{"compound": "ZnSiSb2", "space_group": "No. 156", "method": "SCAN", "remark": "doubtful: it includes the strain energy of another functional's geometry", "E_f [eV atom⁻¹]": 0.14}
{"compound": "ordered InP0.5As0.5", "space_group": "No. 115", "method": "DFT-HSE06", "calculated electronic band gap [eV]": 0.69}
{"compound": "ordered CdSe0.5Te0.5", "space_group": "No. 160", "method": "SevenNet-0 (machine-learned potential)", "C44 [GPa]": 9.27}
{"compound": "W3Re", "space_group": "No. 166", "method": "DFT-PBE", "DOS within ~0.2 eV of E_F [states/eV per atom]": 0.716, "average band velocity magnitude at E_F [10⁵ m/s]": 6.383}
{"compound": "CuIn2", "space_group": "No. 139", "method": "PBE+D3(BJ)", "lowest zone-center optical phonon frequency (negative if imaginary) [cm⁻¹]": 52.17}
{"compound": "Ga2B2N3As", "space_group": "Pmm2", "method": "DFT-PBE", "harmonic average of the effective mass of holes over crystal directions [m_0]": 1.173}
{"compound": "PbSc2ZrO6", "space_group": "No. 155", "method": "MACE-MPA-0 (machine-learned potential)", "volume [Å³/atom]": 13.2}
{"compound": "Ga2AlN3", "space_group": "Immm", "method": "DFT-PBEsol", "volume [Å³/atom]": 9.0}
{"compound": "ScB3N4", "space_group": "Imm2", "system": "on the lattice of AlB3N4", "method": "vdW-DF-C09", "DOS within ~0.2 eV of E_F [states/eV per atom]": 0.128}
{"compound": "LaPb2TaO6", "space_group": "No. 12", "system": "under biaxial strain of -2.4% in the (001) plane", "method": "DFT-PBE", "calculated min. direct gap [eV]": 1.986}
{"compound": "GeSi5", "space_group": "No. 8", "system": "under biaxial strain of +2.4% in the (001) plane, other dimensions fixed", "method": "DFT-r2SCAN", "average nearest-neighbour interatomic distance [Å]": 2.392, "smallest first-neighbour distance of germanium [Å]": 2.427, "first-shell Ge bond distance (max.) [Å]": 2.462}
{"compound": "YBiAl2O6", "space_group": "No. 121", "method": "DFT-PBE", "calculated density [g/cc]": 6.950, "average nearest-neighbour interatomic distance [Å]": 2.009, "length of lattice vector a [Å]": 5.304, "cell length c [Å]": 7.608, "⟨d⟩ from the Bi site to its 4 NNs [Å]": 2.447}